Simulation summary

AbC/AbC-stacked SnSSe over HfSe₂ (Se, Sn and S planes from the bottom up), stacking notation starts at the bottom, capitals mark anions, common in-plane lattice imposed on the layers; HSE06 on r²SCAN+rVV10 geometries (remark: not checked against measurements); Ev(Γ) vs. top-surface vacuum level -6.416 eV; fraction of the VBM state localized on layer 1 from the bottom 99 %; fraction of the VBM state localized on layer 2 from the bottom 1 %; E_CBM at M w.r.t. the vacuum above the top surface -5.293 eV; share of the CBM partial charge density in layer 1 from the bottom 55 %; share of the CBM partial charge density in layer 2 from the bottom 46 %
PtAl2 (space group Fm-3m), Ca on Pt's site, rich limits set by the pure elements or spontaneous vacancies, ignoring other compounds; PBEsol on r²SCAN geometries (remark: not checked against measurements); solution energy of Ca under Pt-rich conditions, relative to bulk Ca 3.55 eV; solution energy of Ca under Al-rich conditions, relative to bulk Ca 0.95 eV
low-cristobalite SiO₂(101) carrying 4.9 single (Q³) SiOH groups per 100 Å², reaction O-AlMe2* + H2O2 → O-AlMe(OOH)* + CH4 (co-reactant's ligand exchange; following O-H* + AlMe3 → O-AlMe2* + CH4; the grafted Al is bonded to one O and one OH of the surface), periodic cell with a 1.63 nm² cross section; HSE06-D3(BJ)//r²SCAN+rVV10 with a ωB97M-V cluster correction (remark: not checked against measurements); reactant adsorption energy (negative if bound) -0.77 eV; ΔE from infinitely separated reactants to infinitely separated products -1.23 eV; reaction energy from isolated reactants to adsorbed products (before desorption) -1.08 eV
cubic SrTiO3 (Pm-3m) with Sn on 12.5% of the Ti sites (2.1×10²¹ cm⁻³), periodic array of neutral dopants, at the undoped r2SCAN lattice, no spin-orbit coupling; LAK on r²SCAN geometries (remark: not checked against measurements; forms that distort the whole host were lower); doping-induced shift of the lowest level of the split conduction band edge -22.930 eV; spectral weight of the lowest sublevel of the split CBM 10 %; E(2nd-lowest split CBM level, doped) − E_CBM(undoped) 0.064 eV; fraction of conduction-band-edge spectral weight in the second lowest of the split levels 61 %; energy change from undoped to doped crystal for the third-lowest sublevel of the conduction band minimum 0.695 eV; spectral weight of level 3 (third-lowest in energy) of the split conduction band edge 26 %
α-Al2O3 (space group R-3c), C on O's site next to Ga on Al's site, charge +1, spin 1/2, about C1 symmetry, nucleus: O with 1 C at 1.52 Å and 3 Al at 1.86 to 2.08 Å, 1.52 Å from the atom with the most spin; DD-PBE0 on HSE06 geometries (remark: this charge is never the stable one); ¹⁷O isotropic hyperfine coupling constant -4.96 MHz; ¹⁷O dipolar hyperfine coupling T (A∥ = a_iso + 2T) -8.18 MHz; ¹⁷O quadrupolar coupling constant CQ -8.82 MHz; atomic spin population (Voronoi partitioning) 0.037 electrons
interface model of monoclinic HfO₂(001) on a-SiO₂, O atom (bonded to 4 Hf at 2.09 to 2.26 Å; 2.1 Å from the defect's centre; 5.2 Å into the monoclinic HfO2 from the interface) at interstitial H (charge -1; 4.5 Å into the monoclinic HfO2 from the interface) in a stack; hybrid DFT (HSE06) (remark: one small model of the interface); oxygen partial atomic charge (IAO scheme, ground state) -0.77 e
interstitial H in amorphous In-Ga-Sn oxide (In:Ga:Sn = 4:1:1), 155-atom sample no. 2; hybrid DFT (HSE06) (remark: a learned potential made the glass; not checked against measurements; the RPA puts such levels lower in energy); conduction band minimum minus the (+1/-1) transition level from the lowest formation energy over sites in each charge state (only the hydride included for -1) -1.13 eV; (+1/-1) charge transition level below the conduction band minimum, between the most stable site of each charge state -0.52 eV
Si₂H₆* dissociation to SiH₃SiH₂* + H* on the (112) face of Si-terminated tetragonal WSi₂ carrying 4.8 CH₃ per nm², simulation cell of 1.24 nm² in the surface plane; harmonic transition-state theory on RPBE//rev-vdW-DF2; base-10 logarithm of the reaction probability per incident gas molecule at 300 °C, if not blocked by the layer -18.6
hydroxylated hexagonal La₂O₃(0001) surface at a coverage of 10.0 OH nm⁻², N atom (bonded to 2 C, and to La of the surface) of intact adsorbed pyridine, adsorbate coverage of 0.83 per nm²; HSE06 ΔSCF on r²SCAN+rVV10 geometries (remark: not checked against measurements; one of several forms of this termination; the surface is metastable, as it has a lower form; a little less sure, as it converged slowly); N 1s binding energy shift referenced to N bonded to 2 C in gaseous C5H5N -0.78 eV
amorphous GeS2, one Ne atom, at one cell's bottleneck, centred 2.69 Å from the nearest atom of the undisturbed glass, closest contact Ne to S 2.78 Å; r²SCAN on r²SCAN+rVV10 geometries (remark: not checked against measurements; a learned potential made the glass; the top is approximate, as no saddle converged); percolation barrier for permeation through the glass, measured from the free gas 0.24 eV; migration energy Em (deepest site to the peak of the lowest-barrier path across the glass) 0.28 eV
amorphous phase of In-Ga-Zn-O with 1:1:2 cation stoichiometry, O atom (bonded to 1 In and 2 Ga; 2.34 Å from the defect) at interstitial H (charge -1; as H on metal; nearest metals Ga at 1.7 Å, In at 1.9 Å, Zn at 2.8 Å, Zn at 2.9 Å and Zn at 3.2 Å); DFT (r2SCAN) (remark: not checked against measurements; a learned potential made the glass; usually not the lowest form at this charge; without the cell's charged background, about 0.2 eV higher per unit of positive charge; with the core hole its sign may differ); O 1s BE shift (initial state only) vs. mean O BE of the defect-free film -0.03 eV; initial-state contribution to the O 1s binding energy shift, referenced to the same atom with no defect present -0.49 eV
AlN (aluminum nitride), substitutional iron on the aluminum site, charge -1, spin 2, about Cs symmetry, nucleus: Al with 4 N at 1.84 to 1.91 Å, 3.13 Å from the atom with the most spin, mean of 2 alike; PBEsol on HSE06 geometries (remark: not a gapped ground state in this method); aluminum-27 nuclear quadrupole coupling eQV_zz/h -4.38 MHz; atomic spin population (Voronoi partitioning) 0.012 electrons
V_Si near the interface of SiO₂ on a strain-relaxed Si₀.₅Ge₀.₅(001) substrate, 8.9 Å into Si₀.₅Ge₀.₅ from interface 2, local environment 2 Ge + 2 Si; hybrid DFT (HSE06) (remark: one site in one model; one charge is only metastable; a nearby site is lower; a lower state of another sort isn't counted; this method missed its lab check); -2/-3 CTL relative to the Si₀.₅Ge₀.₅ VBM 1.04 eV; EC − Et (-2/-3, Si₀.₅Ge₀.₅) -0.12 eV; thermodynamic transition level ε(-2/-3) relative to the valence band maximum of amorphous SiO₂ 5.29 eV; (-2/-3) charge transition level below the CBM of amorphous SiO₂ 2.18 eV; -3/-4 CTL relative to the Si₀.₅Ge₀.₅ VBM 1.30 eV; EC − Et (-3/-4, Si₀.₅Ge₀.₅) -0.38 eV
Co2Si (space group Pnma), randomly placed Si atoms on Co sites, 3.1 per 100 lattice sites, or 5% of the Co sites, begun with parallel moments, atoms at rest, averaged over directions; PBEsol + Kubo-Greenwood (remark: may be somewhat high, as the method gives the perfect crystal a resistivity too; unreliable and perhaps mostly an artifact, as the method gives even the perfect crystal a sizable resistivity; the host has few or slow carriers, so it may be off severalfold; any ferromagnetism of this host is weak, and may not be real); single-spin-channel residual resistivity ρ0 (spin parallel to the initial magnetisation) 200 μΩ cm; spin-resolved residual resistivity for spin opposite to the starting magnetization 370 μΩ cm
Mn_2/C54-TiSi₂(001) (bare); r²SCAN+rVV10 (remark: the thin slab distorts; the surface is metastable, as it has a lower form; this method missed its lab check; reactions weren't searched for, so a lower one may exist); ΔE (surface-bond-breaking vs lowest-energy intact configuration) -1.45 eV
hydroxylated monoclinic HfO2(001), with 7.6 bridging OH per nm², then modified (added HF: 0.9 per nm²), recoil ejection of HfF from the surface, outward-normal kick to HfF (6× Hf-O surface bonds, Hf at −1.90 Å relative to the highest atom), 1.06 nm² cell area, 0 K, one trajectory, 18.02 eV recoil, fragment comprising the kicked atoms and ligands that remained bound to them, less any that dissociated; r²SCAN molecular dynamics (remark: may be off, as the trajectory didn't conserve energy well); fragment rise at 115.82 fs 3.51 Å; fragment rise at 140.09 fs 4.03 Å; fragment rise at 163.88 fs 4.52 Å; fragment rise at 188.2 fs 5.00 Å; fragment rise at 215.06 fs 5.50 Å; fragment rise at 243.98 fs 6.01 Å
monoclinic zirconium dioxide (space group No. 14), substitutional sulfur on the oxygen site, charge -1, spin 1/2, on the O site with 3 Zr at a mean 2.09 Å, about C1 symmetry, nucleus: Zr with 7 O at 2.06 to 2.30 Å, 5.63 Å from the atom with the most spin; r²SCAN on HSE06 geometries; atomic spin population (Voronoi partitioning) 0.007 electrons
[Hf(C₆H₈N₃O₂)(OH)₃(H₂O)] species in an aqueous medium, capped octahedral, singlet, ligand bound by 1 amine N, 1 carboxyl O and 1 ring N, protonated at ring N; ligand, in any protonation state: L-histidinate; ωB97M-V/SMD//B3LYP-D4 with no outer waters; energy of the highest occupied molecular orbital -8.924 eV; lowest virtual orbital energy εL (possibly a diffuse state) 0.743 eV; solvation free energy (continuum model) -198.1 kJ mol⁻¹; molecular dipole moment 15.34 D
MoF₆ on hydroxyl-covered β-Ga₂O₃(010), terminal OH density 5.8 nm⁻², bridging OH density 5.8 nm⁻², associative (non-dissociative) adsorption at 0.73 nm⁻²; r²SCAN+rVV10 (remark: not checked against measurements; at best metastable, as a reacted form is lower in r2SCAN+rVV10; a bond of the surface opens); E_ads (negative for stable adsorption) -1.54 eV
gaseous Mo(CO)5(NMe3), name: pentacarbonyl(trimethylamine)molybdenum; ωB97M-V//ωB97X-D3(BJ); proportion of C 2p character in the extra electron's orbital at the fragmented anion geometry 45 %; proportion of Mo 4d character in the extra electron's orbital at the fragmented anion geometry 20 %; proportion of O 2p character in the extra electron's orbital at the fragmented anion geometry 18 %; portion of the attached electron's MO in the fragmented anion not spanned by the occupied free-atom shells 8 %; rms radius of the added electron's orbital after fragmentation of the anion 2.3 Å
V_O with added S near the a-SiO₂/a-InGaZnO₄ interface, 5.6 Å from interface 1 on the amorphous SiO₂ side; TASK (remark: one site in one model; one charge is only metastable; includes a wider rearrangement of the stack; the same calculation in HSE06 missed its lab check); thermodynamic transition level ε(+2/+1) relative to the valence band maximum of amorphous InGaZnO₄ -0.03 eV
amorphous indium gallium oxide with an atomic In:Ga ratio of 1:2, O atom (bonded to 2 In and 1 Ga at 1.85 to 2.07 Å), quenched sample no. 3, free of defects; r²SCAN with semicore states (remark: such values missed their lab check; a learned potential made the glass); oxygen-17 quadrupolar coupling C_Q 4.50 MHz
a shorted capacitor of polar (Pca21) ZrO2 (001) between Ti-ended TiN(111) electrodes, 8 cation planes thick, rock-salt TiN strained to fit the film, abrupt single-domain model, polarization counted from cubic fluorite, with 1/2 O added and 1/2 H added for each outermost cation at its top interface, polarized toward the top interface; TASK on r²SCAN+rVV10 geometries (remark: not checked against measurements); through-thickness electric field in the film (positive along P, negative against it) -1.4 MV/cm
amorphous In-Ga-Zn oxide (In:Ga:Zn = 2:3:1), Ga atom (bonded to 5 O; 3.78 Å from the defect) at interstitial H (charge -1; as a hydroxyl; nearest metals Ga at 2.5 Å, In at 2.6 Å, In at 2.7 Å, In at 3.0 Å and In at 3.2 Å); DFT (r2SCAN) (remark: such values missed their lab check; a learned potential made the glass; it may ionize in a larger cell; metals trap two of the electrons, and in HSE06 such forms are almost never as stable as charge +1; the sign means little, as η is near 1); ⁷¹Ga quadrupole coupling C_Q (eQV_zz/h) -6.5 MHz; quadrupolar asymmetry parameter ηQ 0.92